Calculated properties

- amorphous InGaZnO₄, O atom (bonded to 1 In and 2 Ga; 3.10 Å from the defect) at an O vacancy (charge +2; the missing O was bonded to 2 In and 1 Ga; nearest metals Ga at 2.4 Å, In at 2.5 Å, In at 2.5 Å, Ga at 3.0 Å and Zn at 3.1 Å): DFT-r2SCAN (remark: such values missed their lab check; a learned potential made the glass) ¹⁷O C_Q 4.54 MHz, η_Q 0.76